DFT results

With PBE, we obtain for cubic La₃Tl (No. 221) (+1.5% biaxial strain in the (001) plane) a density of states within about 0.2 eV of the Fermi energy of 1.290 states/eV per atom. With PW91, we obtain for hexagonal molybdenum mononitride (MoN) (No. 194) (-1% biaxial strain in the (0001) plane) a density of states within about 0.2 eV of the Fermi energy of 0.365 states/eV per atom. Calculations on orthorhombic Sc₃CoC₄ (No. 71) (-2% uniaxial strain along [100]) with r2SCAN yield a density of states within about 0.2 eV of the Fermi energy of 0.351 states/eV per atom, a strain energy of 3.859 meV per atom and a uniaxial stress σ (positive in tension) of -5.334 GPa. With PBE, we obtain for orthorhombic RuFe (No. 65) a density of states within about 0.2 eV of the Fermi energy of 1.298 states/eV per atom, a mean Fermi speed of 3.673 10⁵ m/s, a spin polarization around the Fermi energy of 3.93 % and a largest atomic spin magnetic moment of 2.645 Bohr magnetons. With PBE, we obtain for orthorhombic NbZrTi₂Si₄ (No. 47) a density of states within about 0.2 eV of the Fermi energy of 0.535 states/eV per atom. Calculations on tetragonal Mo₂Ag₂Cu (No. 107) (+6.75% shear strain between [100] and [001]) with PBE yield a density of states within about 0.2 eV of the Fermi energy of 0.765 states/eV per atom, a strain energy of 17.98 meV per atom and a τ of 5.445 GPa. Calculations on orthorhombic PdNi₃ (No. 65) (+1% uniaxial strain along [001]) with PBE yield a density of states within about 0.2 eV of the Fermi energy of 1.677 states/eV per atom, a spin polarization around the Fermi energy of -80.23 %, a largest atomic spin magnetic moment of 0.748 Bohr magnetons, a strain energy of 0.685 meV per atom and a uniaxial stress σ (positive in tension) of 1.872 GPa. Calculations on α-zirconium monosilicide (No. 62) with PBEsol yield a density of states within about 0.2 eV of the Fermi energy of 0.269 states/eV per atom.